[PBE] Cu4CdZnSi2Se8 [Pm]: harmonic average of the effective mass of holes over crystal directions = 0.228 m_0
[PBE] ordered Si0.5Ge0.5 [P6_3mc] (remark: doubtful: the gap is so narrow that the bands may be inverted): harmonic average of the effective mass of holes over crystal directions = 0.100 m_0